compound, system, theory, remark, result
amorphous indium gallium zinc oxide (In:Ga:Zn = 3:1:2 in atomic ratio) with interstitial oxygen, averaged over sites, r²SCAN + transition-state theory, a learned potential made the glass; not checked against measurements; it may sooner change its charge at most sites; a lower hop is often missed, "log10 of the O-O bond-switching rate per second to another O pair over the lowest barrier, charge 0, T = 100 °C -0.1; log10 of the O-O bond-switching rate per second to another O pair over the lowest barrier, charge 0, T = 250 °C 3.7; log10 of the O-O bond-switching rate per second to another O pair over the lowest barrier, charge 0, T = 400 °C 5.8"
an O vacancy in amorphous In-Ga-Zn oxide (In:Ga:Zn = 1:2:1), mean over sites, DD-PBE0 + transition-state theory with r²SCAN prefactors, "a learned potential made the glass; not checked against measurements; leaves out hops that are too fast for the theory, which lowers the mean", lg(k/s⁻¹) of lowest-barrier vacancy hopping at 250 °C in charge state +2 6.8
amorphous indium tantalum oxide (In:Ta = 5:1 in atomic ratio) with interstitial hydrogen, averaged over sites, HSE06 + transition-state theory with r²SCAN prefactors, a learned potential made the glass; not checked against measurements, "log₁₀ Γ (Γ in s⁻¹), minimum-barrier O-to-O proton hop, charge +1, T = 100 °C 5.5; log₁₀ Γ (Γ in s⁻¹), minimum-barrier O-to-O proton hop, charge +1, T = 250 °C 7.6"
interstitial H in amorphous InGaZnO4, mean over sites, HSE06 + transition-state theory with r²SCAN prefactors, "a learned potential made the glass; not checked against measurements; leaves out hops that are too fast for the theory, which lowers the mean", "log₁₀ Γ (Γ in s⁻¹), minimum-barrier O-to-O proton hop, charge +1, T = 400 °C 8.4"